The (2 0 1) surface plane of Al4C3NSm (C2/m) was studied in r2SCAN, where its r2SCAN-calculated energy of nondissociative adsorption of CH4 equals -0.20 eV.

The (0 1 0) surface plane of AgC4N3 (Ima2) was studied in band alignment (HSE06, as a correction to r²SCAN+rVV10), where its HSE06 limiting barrier height for carriers from InP equals 1.11 eV, its HSE06 valence band offset (hole barrier) from InP at the most stable surface equals 1.11 eV and its HSE06 conduction band offset relative to InP for the most stable surface equals 2.15 eV.

BaGe4H3La3Mg2Sc2 (P4/nmm) was studied in r2SCAN, where its V/N equals 21.3 A^3/atom.

Ta2RhAu (P4/nmm) was studied in r2SCAN, where its magnetization M equals 0.00 Bohr magnetons per atom.

Within r2SCAN, NiPS (P2_13) is found to have a density ρ of 4.74 g/cc, a decomposition energy (negative if stable) of 32 meV atom⁻¹, an atomization energy per atom of 4.08 eV/atom and a Fermi-level density of states of 0.50 per eV per atom.

Within HSE06, BaSrTcO5 (Pnma) is found to have a theoretical E_gap of 1.23 eV.

As4Cs2In2K2Zn (Pccm) was studied in r2SCAN, where its density ρ equals 4.30 g/cc, its decomposition energy (negative if stable) equals 39 meV atom⁻¹ and its atomization energy per atom equals 2.46 eV/atom.

Ba2Bi3O12Sb (P-31m) was studied in the study of doping limits (r²SCAN+rVV10, against HSE06's band edges), where its CBM energy minus n-type Fermi-level pinning energy equals -0.42 eV.

The (0 2 3) surface plane of AlC2Zr4 (Cmcm) was studied in r2SCAN, where its E_surf equals 1.93 J/m2.

The (131) surface of Na3YIn2S6 (C2/m) (against: water) was studied in band alignment (HSE06, as a correction to r²SCAN), where its height of the HSE06 conduction band edge above the water reduction level at pH 7 equals 1.06 eV, its depth of the valence band edge below the water oxidation level at pH 7 with the HSE06 hybrid functional equals 0.79 eV and its limiting driving force for water splitting at pH 7 (HSE06) equals 0.79 eV.

The (1 1 2) surface plane of Ba3CoO5 (P4/ncc) was studied in r²SCAN+rVV10, where its E_surf equals 1.03 J/m2.

Within PBEsol, Ca2Ge3La3 (P6_3/mcm) (remark: the magnetic order is undecided) is found to have a maximum local magnetic moment of 0.06 μ_B, a magnetization of 0.03 T and a spin polarization ratio at the Fermi energy (absolute value) of 12 %.